Simulation summary

Formula & Symmetry & Theory & Result \\
\hline
TaAl₃Sr₃Si₂O₁₄ & P321 & r2SCAN+rVV10 & theoretical density 4.60 g/cm^3; energy relative to the most stable decomposition products -5 meV atom⁻¹; atomisation energy per atom 6.61 eV per atom \\
RbK2AuO & I212121 & r²SCAN & theoretical density 4.16 g/cm^3; energy relative to the most stable decomposition products 33 meV atom⁻¹; atomisation energy per atom 2.54 eV per atom \\
Hf₁₅AcLaSr₁₅O₄₈ & P1 & r2SCAN0 & theoretical density 7.72 g/cm^3; energy relative to the most stable decomposition products 32 meV atom⁻¹ \\
TaTbPr₂N₄ & C2/c & PBEsol & theoretical density 9.87 g/cm^3; energy relative to the most stable decomposition products 21 meV atom⁻¹; density of states at the Fermi level 0.24 per eV per atom \\
BiBO₃ & P6₃ & r²SCAN & theoretical density 6.75 g/cm^3; atomisation energy per atom 5.35 eV per atom \\
RhP₂O₆ & C2/c & r²SCAN & theoretical density 3.80 g/cm^3; energy relative to the most stable decomposition products 34 meV atom⁻¹; atomisation energy per atom 5.15 eV per atom \\
BaLuHO2 & Imma & r²SCAN & theoretical density 7.35 g/cm^3; energy relative to the most stable decomposition products 46 meV atom⁻¹; atomisation energy per atom 5.50 eV per atom \\
Zn₂Cu₃RhCa₆As₆ & P6̄2m & HSE06 & theoretical density 4.97 g/cm^3; energy relative to the most stable decomposition products 63 meV atom⁻¹ \\